Relaxed structures from a DFT study of an O vacancy near the interface of amorphous Al2O3 on SnO(001)

They can include metastable forms and reference structures, such as a clean host or a free molecule. Learned potentials proposed many of the starting structures, and made any amorphous part.

A periodic cell (Al50O122Sn48, charge +1, net moment 1 μB), relaxed in HSE06+D3(BJ):
220
Lattice="10.7281 0 0 0 10.7281 0 0 0 28.4067" pbc="T T T"
Sn 4.506 4.583 1.747
Sn 9.916 4.678 1.713
Sn 7.133 7.311 1.744
Sn 7.088 1.91 1.755
Sn 1.738 1.994 1.799
Sn 9.696 10.062 1.766
Sn 1.786 7.423 1.915
Sn 4.288 9.944 2.076
O 8.527 3.302 2.77
O 5.648 0.526 2.949
O 0.305 0.704 2.913
O 5.887 5.9 2.904
O 3.195 6.005 2.859
O 8.569 5.99 2.858
O 0.533 6.08 2.944
O 5.681 8.58 2.933
O 0.333 8.76 2.922
O 2.974 0.61 3.036
O 8.33 0.637 3.015
O 5.845 3.213 2.982
O 3.162 3.3 2.968
O 0.472 3.388 2.986
O 8.383 8.672 2.95
O 3.016 8.662 3.21
Sn 7.229 4.6 4.018
Sn 4.435 1.975 4.136
Sn 9.761 2.025 4.061
Sn 1.832 4.671 4.086
Sn 4.497 7.199 4.131
Sn 9.788 7.344 4.062
Sn 7.074 9.976 4.118
Sn 1.581 10.078 4.175
Sn 9.914 4.594 6.549
Sn 1.761 1.916 6.568
Sn 7.122 1.878 6.561
Sn 4.551 4.553 6.566
Sn 7.172 7.245 6.561
Sn 1.807 7.281 6.563
Sn 4.376 9.918 6.57
Sn 9.735 9.952 6.569
O 8.548 3.229 7.626
O 3.022 0.547 7.715
O 5.707 0.517 7.667
O 0.345 0.581 7.659
O 8.386 0.55 7.746
O 3.183 3.229 7.675
O 0.495 3.263 7.748
O 0.547 5.943 7.718
O 3.223 5.915 7.651
O 5.909 5.88 7.716
O 8.586 5.918 7.674
O 0.379 8.625 7.654
O 5.75 8.564 7.654
O 8.433 8.593 7.748
O 5.865 3.201 7.758
O 3.072 8.593 7.782
Sn 4.447 1.866 8.843
Sn 9.807 1.902 8.825
Sn 1.871 4.588 8.832
Sn 7.24 4.553 8.83
Sn 4.494 7.231 8.837
Sn 9.857 7.261 8.836
Sn 1.697 9.947 8.839
Sn 7.058 9.918 8.844
Sn 9.957 4.443 11.248
Sn 1.79 1.797 11.266
Sn 7.126 1.811 11.335
Sn 4.644 4.496 11.292
Sn 1.92 7.205 11.285
Sn 7.15 7.206 11.308
Sn 9.73 9.916 11.287
Sn 4.381 9.864 11.362
O 3.255 3.135 12.323
O 0.381 8.525 12.346
O 0.322 0.503 12.356
O 8.597 3.147 12.376
O 3.303 5.836 12.378
O 8.668 5.834 12.352
O 0.626 5.854 12.413
O 5.776 8.535 12.445
O 8.362 0.446 12.5
O 3.003 0.479 12.505
O 5.693 0.48 12.467
O 0.558 3.161 12.467
O 5.99 5.835 12.489
O 5.913 3.161 12.564
O 3.079 8.516 12.596
O 8.46 8.482 12.574
Sn 9.912 7.156 13.34
Sn 1.972 4.455 13.506
Sn 4.443 1.836 13.642
Sn 9.854 1.841 13.61
Sn 7.297 4.489 13.621
Sn 1.68 9.897 13.633
Sn 7.057 9.875 13.645
Sn 4.52 7.159 13.672
O 10.511 4.578 15.62
Al 10.424 6.537 15.86
O 1.53 6.284 16.05
O 3.077 8.861 16.414
Al 1.39 4.56 16.52
O 0.114 8.216 16.645
O 8.961 6.074 16.891
Al 1.891 7.753 16.923
O 2.597 3.515 17.051
Al 9.555 4.405 17.091
O 8.905 0.068 17.287
O 0.573 1.633 17.278
O 8.656 2.989 17.56
O 5.8 4.027 17.62
Al 9.885 9.316 17.611
Al 3.872 9.827 17.58
Al 2.187 2.022 17.791
O 3.408 0.742 17.908
Al 9.714 1.541 17.861
O 8.324 8.569 17.94
O 5.662 9.445 17.949
O 0.298 4.745 18.051
Al 7.35 10.24 18.147
Al 6.971 2.988 18.328
Al 8.37 6.875 18.337
O 4.354 6.757 18.404
O 1.738 7.152 18.631
O 6.719 1.243 18.665
O 6.756 6.663 18.825
Al 5.748 5.173 18.926
Al 5.547 7.931 18.909
O 3.073 9.363 19.11
O 10.716 9.456 19.189
Al 0.497 5.974 19.335
O 9.621 1.249 19.584
Al 3.232 6.226 19.615
O 9.463 6.24 19.559
O 2.163 1.961 19.654
O 7.115 4.148 19.71
Al 3.026 0.325 19.818
Al 1.578 8.628 19.907
O 7.689 10.133 19.94
O 1.882 5.081 20.183
O 4.595 5.247 20.34
Al 6.446 0.777 20.434
Al 9.527 10.097 20.412
O 4.556 0.673 20.686
Al 2.064 3.355 20.73
O 5.702 8.403 20.652
O 0.551 7.327 20.759
O 3.002 7.374 21.006
Al 10.005 2.022 21.063
O 1.91 10.017 21.091
O 6.345 2.34 21.293
Al 9.43 6.709 21.327
O 8.931 8.479 21.286
Al 7.306 3.938 21.456
Al 7.225 8.989 21.505
O 0.608 3.041 21.625
O 3.572 3.304 21.615
O 8.895 3.207 21.74
O 10.015 0.399 21.817
Al 4.704 2.024 21.833
Al 4.474 7.936 21.836
O 7.869 5.799 21.852
Al 1.508 6.436 22.017
Al 4.339 4.923 22.11
O 6.818 10.65 22.066
O 10.601 5.606 22.291
O 5.009 6.518 22.668
Al 2.121 9.466 22.732
Al 10.145 3.924 22.854
O 5.966 4.293 22.94
O 2.658 5.3 22.894
O 3.912 9.216 22.949
Al 6.729 6.306 23.099
O 6.921 8.216 23.099
O 1.535 7.826 23.212
Al 10.462 0.499 23.525
Al 7.402 0.419 23.6
O 4.624 1.911 23.576
O 1.334 10.576 23.808
O 10.386 2.216 23.931
O 7.415 2.099 23.994
O 8.958 10.497 24.117
O 9.149 4.387 24.252
Al 5.949 3.053 24.416
Al 4.696 9.581 24.484
Al 2.621 4.811 24.614
O 7.178 6.514 24.794
O 6.33 10.31 24.789
Al 1.44 7.396 24.906
Al 7.015 8.297 24.912
Al 3.754 1.626 25.109
O 1.043 4.233 25.113
Al 8.475 2.924 25.228
O 3.577 10.589 25.311
O 2.864 6.39 25.438
O 10.671 6.66 25.427
O 5.215 8.173 25.352
Al 0.486 2.467 25.528
Al 10.08 4.964 25.648
O 2.114 1.799 25.665
O 7 3.874 25.664
O 1.491 8.845 25.792
Al 1.721 10.651 25.762
O 5.251 2.06 25.905
Al 9.105 10.497 25.911
O 10.711 0.497 25.958
O 8.471 8.749 26.027
Al 7.056 5.516 26.246
Al 6.272 0.705 26.394
O 7.988 1.035 26.377
O 9.844 3.252 26.373
Al 4.321 7.024 26.388
Al 9.588 7.436 26.66
O 8.76 5.854 26.792
O 5.554 5.987 26.965
O 3.446 8.095 27.518
O 5.458 10.443 27.506
Al 1.608 8.6 27.572
O 2.211 10.313 27.641
O 10.695 8.057 27.836
Al 3.916 9.811 27.827

A periodic cell (Al50O122Sn48, charge +1, net moment 1 μB), relaxed in HSE06+D3(BJ):
220
Lattice="10.7281 0 0 0 10.7281 0 0 0 28.4067" pbc="T T T"
Sn 7.113 1.97 1.717
Sn 4.548 4.636 1.709
Sn 9.951 4.734 1.688
Sn 7.166 7.366 1.702
Sn 9.71 10.128 1.716
Sn 1.76 2.061 1.75
Sn 1.826 7.485 1.88
Sn 4.312 10.012 1.911
O 8.563 3.362 2.744
O 8.608 6.05 2.827
O 3.234 6.074 2.795
O 5.713 8.635 2.848
O 5.669 0.586 2.873
O 0.32 0.769 2.851
O 5.878 3.269 2.949
O 3.2 3.371 2.923
O 5.926 5.954 2.859
O 0.578 6.147 2.903
O 8.409 8.731 2.903
O 0.36 8.825 2.857
O 2.988 0.685 2.967
O 8.346 0.696 2.979
O 0.506 3.45 2.965
O 3.042 8.726 3.145
Sn 9.788 2.075 4.024
Sn 1.875 4.732 4.044
Sn 7.259 4.657 3.984
Sn 9.821 7.415 4.014
Sn 4.455 2.007 4.074
Sn 4.527 7.287 4.063
Sn 7.068 10.031 4.051
Sn 1.624 10.142 4.105
Sn 7.144 1.92 6.525
Sn 1.782 1.961 6.532
Sn 4.574 4.599 6.528
Sn 9.937 4.633 6.518
Sn 1.83 7.326 6.527
Sn 7.195 7.288 6.525
Sn 4.396 9.963 6.532
Sn 9.756 9.993 6.53
O 0.366 0.621 7.624
O 5.727 0.56 7.634
O 3.206 3.276 7.643
O 8.572 3.269 7.599
O 3.246 5.96 7.62
O 8.609 5.955 7.643
O 5.77 8.608 7.619
O 0.4 8.666 7.622
O 3.042 0.594 7.685
O 8.406 0.59 7.714
O 5.888 3.244 7.725
O 0.517 3.303 7.723
O 5.932 5.925 7.686
O 0.571 5.985 7.685
O 8.455 8.631 7.719
O 3.093 8.638 7.753
Sn 4.468 1.911 8.807
Sn 9.828 1.938 8.792
Sn 1.894 4.631 8.799
Sn 7.261 4.594 8.796
Sn 4.516 7.275 8.802
Sn 9.879 7.3 8.803
Sn 1.717 9.989 8.804
Sn 7.078 9.959 8.808
Sn 1.806 1.823 11.245
Sn 9.97 4.465 11.233
Sn 7.145 1.838 11.306
Sn 4.65 4.532 11.268
Sn 1.929 7.23 11.279
Sn 7.17 7.237 11.29
Sn 4.401 9.898 11.335
Sn 9.752 9.927 11.278
O 0.346 0.516 12.344
O 3.265 3.169 12.306
O 8.678 5.852 12.341
O 5.714 0.515 12.443
O 8.61 3.167 12.363
O 0.634 5.871 12.412
O 3.309 5.865 12.378
O 0.398 8.539 12.366
O 5.796 8.572 12.422
O 3.025 0.512 12.485
O 8.381 0.466 12.476
O 0.568 3.178 12.454
O 5.925 3.196 12.529
O 6 5.872 12.467
O 8.479 8.498 12.577
O 3.099 8.551 12.575
Sn 9.92 7.165 13.345
Sn 1.982 4.473 13.497
Sn 4.462 1.868 13.614
Sn 9.867 1.857 13.59
Sn 7.304 4.515 13.595
Sn 4.541 7.193 13.65
Sn 1.707 9.927 13.619
Sn 7.072 9.906 13.625
O 10.486 4.54 15.64
Al 10.398 6.5 15.874
O 1.502 6.241 16.076
Al 1.369 4.516 16.533
O 3.07 8.783 16.452
O 0.093 8.177 16.682
O 8.944 6.037 16.926
Al 1.863 7.7 16.958
O 2.576 3.469 17.063
Al 9.538 4.367 17.114
O 8.881 0.029 17.331
O 0.546 1.601 17.349
O 8.634 2.96 17.604
Al 9.861 9.274 17.646
Al 3.849 9.768 17.607
O 5.793 4.02 17.665
Al 2.166 1.993 17.836
O 3.355 0.679 17.931
Al 9.682 1.506 17.906
O 8.302 8.524 17.979
O 5.641 9.394 17.993
O 0.282 4.694 18.074
Al 7.327 10.195 18.182
Al 6.95 2.967 18.363
Al 8.351 6.829 18.378
O 4.367 6.664 18.506
O 6.707 1.223 18.7
O 1.726 7.083 18.669
O 6.751 6.62 18.916
Al 5.71 5.137 18.994
Al 5.532 7.888 18.974
O 3.054 9.293 19.137
O 10.696 9.417 19.222
Al 0.479 5.904 19.371
O 9.582 1.213 19.632
O 9.44 6.175 19.601
O 2.188 1.935 19.709
Al 3.204 6.146 19.684
Al 3.003 0.266 19.822
O 7.062 4.076 19.788
Al 1.556 8.572 19.933
O 7.665 10.102 19.972
O 1.859 5.009 20.236
O 4.536 5.114 20.416
Al 9.522 10.076 20.45
Al 6.417 0.77 20.454
O 4.558 0.587 20.637
O 5.676 8.375 20.711
Al 2.068 3.294 20.829
O 0.524 7.275 20.785
Al 9.973 2.005 21.1
O 2.976 7.316 21.052
O 1.875 9.981 21.104
O 8.912 8.448 21.312
O 6.242 2.29 21.415
Al 9.405 6.672 21.36
Al 7.245 3.873 21.53
Al 7.212 9.002 21.517
O 0.563 3.024 21.653
O 3.529 3.167 21.837
O 8.843 3.156 21.815
O 10.021 0.384 21.862
Al 4.61 1.801 21.932
O 7.829 5.757 21.923
Al 4.439 7.891 21.888
Al 1.47 6.418 22.067
O 6.838 10.668 22.094
Al 4.312 4.845 22.192
O 10.563 5.577 22.347
O 5.02 6.469 22.696
Al 2.079 9.457 22.753
Al 10.096 3.899 22.922
O 2.637 5.288 22.928
O 3.841 9.152 22.976
O 5.876 4.213 23.054
Al 6.742 6.417 23.135
O 6.916 8.263 23.119
O 1.466 7.828 23.238
O 4.322 1.038 23.484
Al 7.414 0.534 23.597
Al 10.479 0.534 23.57
O 1.341 10.579 23.865
O 10.42 2.255 23.975
O 7.402 2.204 24.075
O 8.945 10.589 24.151
O 9.133 4.378 24.351
Al 4.681 9.859 24.359
Al 6.077 3.285 24.572
Al 2.606 4.861 24.657
O 7.17 6.597 24.836
O 6.375 10.423 24.817
Al 1.408 7.445 24.945
Al 6.968 8.404 24.935
Al 3.677 1.567 25.037
O 1.051 4.28 25.192
O 5.18 8.36 25.277
Al 8.491 2.917 25.408
O 2.86 6.456 25.429
O 10.648 6.702 25.471
Al 0.495 2.529 25.577
O 3.596 10.547 25.602
O 2.093 1.801 25.667
O 5.196 2.162 25.683
Al 10.071 5.013 25.72
O 1.412 8.881 25.849
Al 1.633 10.672 25.845
O 7.056 3.952 25.873
Al 9.065 10.571 25.943
O 10.664 0.563 25.995
O 8.444 8.835 26.063
Al 6.269 0.847 26.342
Al 7.069 5.646 26.326
Al 4.319 7.18 26.315
O 7.995 1.196 26.382
O 9.887 3.305 26.476
Al 9.582 7.519 26.702
O 8.759 5.94 26.858
O 5.526 6.127 26.926
O 3.457 8.242 27.439
Al 3.873 10.003 27.473
O 5.444 10.707 27.535
Al 1.604 8.647 27.652
O 2.117 10.39 27.68
O 10.671 8.121 27.893

A periodic cell (Al50O122Sn48), relaxed in HSE06+D3(BJ):
220
Lattice="10.7281 0 0 0 10.7281 0 0 0 28.4067" pbc="T T T"
Sn 7.101 1.932 1.725
Sn 4.549 4.599 1.711
Sn 9.952 4.699 1.694
Sn 7.162 7.34 1.701
Sn 9.704 10.085 1.714
Sn 1.756 2.01 1.755
Sn 1.828 7.432 1.866
Sn 4.303 9.975 1.894
O 8.56 3.332 2.755
O 3.241 6.018 2.817
O 8.613 6.017 2.839
O 5.659 0.556 2.887
O 0.307 0.723 2.863
O 3.198 3.325 2.93
O 5.929 5.921 2.863
O 0.581 6.101 2.926
O 5.713 8.602 2.864
O 8.406 8.701 2.925
O 0.353 8.78 2.854
O 2.972 0.646 2.996
O 8.333 0.668 2.995
O 5.876 3.237 2.967
O 0.504 3.406 2.977
O 3.031 8.671 3.165
Sn 9.781 2.036 4.026
Sn 7.258 4.628 3.985
Sn 1.877 4.688 4.049
Sn 9.824 7.38 4.017
Sn 4.446 1.965 4.079
Sn 4.521 7.254 4.066
Sn 7.056 9.998 4.055
Sn 1.618 10.089 4.106
Sn 1.775 1.929 6.534
Sn 7.136 1.895 6.528
Sn 4.568 4.57 6.53
Sn 9.932 4.607 6.52
Sn 1.825 7.294 6.53
Sn 7.19 7.263 6.526
Sn 4.388 9.934 6.535
Sn 9.748 9.967 6.532
O 5.717 0.533 7.641
O 0.356 0.593 7.634
O 8.566 3.246 7.608
O 3.243 5.929 7.631
O 0.393 8.639 7.628
O 5.763 8.582 7.628
O 3.032 0.563 7.696
O 8.396 0.568 7.725
O 3.199 3.245 7.651
O 5.882 3.217 7.738
O 0.511 3.275 7.73
O 5.929 5.899 7.693
O 8.606 5.932 7.652
O 0.567 5.957 7.697
O 8.447 8.608 7.731
O 3.086 8.607 7.764
Sn 4.46 1.883 8.812
Sn 9.82 1.914 8.797
Sn 1.889 4.601 8.804
Sn 7.256 4.57 8.801
Sn 4.511 7.247 8.807
Sn 9.873 7.275 8.808
Sn 7.07 9.934 8.813
Sn 1.708 9.96 8.81
Sn 9.964 4.455 11.237
Sn 1.798 1.809 11.252
Sn 7.138 1.821 11.313
Sn 4.645 4.513 11.274
Sn 1.922 7.219 11.281
Sn 7.164 7.218 11.296
Sn 4.39 9.878 11.344
Sn 9.744 9.917 11.283
O 0.335 0.509 12.349
O 3.26 3.152 12.312
O 8.674 5.84 12.35
O 5.703 0.495 12.448
O 8.603 3.154 12.366
O 0.628 5.864 12.411
O 3.307 5.853 12.373
O 0.389 8.531 12.365
O 5.786 8.551 12.428
O 3.015 0.495 12.493
O 8.372 0.453 12.486
O 0.561 3.169 12.458
O 5.92 3.175 12.539
O 5.996 5.85 12.472
O 3.089 8.534 12.589
O 8.469 8.486 12.578
Sn 9.916 7.157 13.354
Sn 1.974 4.467 13.505
Sn 9.862 1.849 13.599
Sn 4.453 1.852 13.623
Sn 7.3 4.499 13.605
Sn 1.697 9.912 13.632
Sn 7.064 9.888 13.632
Sn 4.53 7.174 13.659
O 10.488 4.564 15.645
Al 10.405 6.524 15.891
O 1.51 6.265 16.072
O 3.078 8.807 16.431
Al 1.367 4.544 16.553
O 0.098 8.203 16.671
O 8.945 6.062 16.927
O 2.578 3.478 17.027
Al 1.874 7.726 16.961
Al 9.541 4.392 17.126
O 8.887 0.051 17.328
O 0.549 1.624 17.329
O 8.642 2.982 17.608
Al 3.86 9.791 17.597
O 5.814 4.042 17.68
Al 9.868 9.295 17.654
Al 2.173 2.008 17.821
O 3.37 0.704 17.9
Al 9.692 1.525 17.911
O 8.307 8.546 17.973
O 5.65 9.415 17.982
O 0.289 4.724 18.074
Al 7.335 10.22 18.195
Al 6.963 2.986 18.39
Al 8.358 6.855 18.387
O 4.366 6.7 18.492
O 6.711 1.242 18.707
O 1.726 7.114 18.659
O 6.755 6.642 18.911
Al 5.732 5.153 19.019
Al 5.535 7.911 18.975
O 3.053 9.325 19.115
O 10.704 9.433 19.221
Al 0.494 5.933 19.384
O 9.592 1.235 19.629
O 9.454 6.205 19.595
O 2.195 1.955 19.683
Al 3.228 6.175 19.692
Al 3.004 0.287 19.822
O 7.074 4.093 19.811
Al 1.581 8.582 19.941
O 7.676 10.125 19.977
O 1.885 5.029 20.202
O 4.557 5.157 20.422
Al 6.415 0.786 20.468
Al 9.537 10.09 20.462
O 4.554 0.608 20.64
O 5.68 8.409 20.7
Al 2.084 3.32 20.809
O 0.542 7.286 20.787
O 2.987 7.368 21.029
Al 9.981 2.021 21.105
O 1.882 10.003 21.09
O 8.928 8.477 21.313
O 6.243 2.302 21.424
Al 9.409 6.695 21.367
Al 7.219 9.021 21.529
O 0.566 3.065 21.602
Al 7.243 3.894 21.569
O 3.554 3.187 21.789
O 8.842 3.161 21.822
O 10.048 0.4 21.857
Al 4.613 1.818 21.948
O 7.857 5.811 21.906
Al 4.448 7.935 21.896
Al 1.481 6.423 22.083
O 6.824 10.687 22.097
Al 4.322 4.868 22.212
O 10.57 5.594 22.339
O 4.996 6.509 22.699
Al 2.077 9.474 22.744
Al 10.104 3.918 22.915
O 2.636 5.292 22.911
O 5.977 4.317 23.003
O 3.841 9.213 22.957
Al 6.724 6.385 23.129
O 6.899 8.262 23.098
O 1.49 7.839 23.229
O 4.346 1.083 23.521
Al 7.35 0.62 23.6
Al 10.47 0.562 23.584
O 1.341 10.604 23.837
O 10.458 2.294 23.918
O 7.285 2.278 24.111
O 8.893 10.672 24.111
O 9.112 4.407 24.33
Al 4.646 9.967 24.346
Al 5.886 3.377 24.633
Al 2.741 4.738 24.654
O 7.13 6.633 24.834
O 6.368 10.436 24.817
Al 1.466 7.406 24.93
Al 6.919 8.441 24.902
Al 3.665 1.8 25.041
O 1.067 4.311 25.169
O 5.129 8.417 25.259
Al 8.394 2.993 25.403
O 2.9 6.416 25.42
O 10.664 6.726 25.444
Al 0.482 2.581 25.533
O 3.577 10.627 25.602
O 2.048 1.813 25.694
Al 10.088 5.035 25.68
O 5.213 2.128 25.814
O 1.449 8.882 25.795
Al 1.64 10.703 25.791
O 10.641 0.541 25.913
O 6.985 4.028 25.883
Al 9.028 10.599 25.895
O 8.439 8.858 26.02
Al 7.062 5.714 26.334
Al 4.316 7.202 26.297
Al 6.255 0.816 26.379
O 7.974 1.203 26.404
O 9.851 3.324 26.433
Al 9.592 7.553 26.65
O 8.769 5.979 26.838
O 5.561 6.244 26.996
O 3.431 8.252 27.431
Al 3.853 10.014 27.37
Al 1.598 8.673 27.585
O 5.455 10.623 27.567
O 2.102 10.4 27.664
O 10.677 8.145 27.864
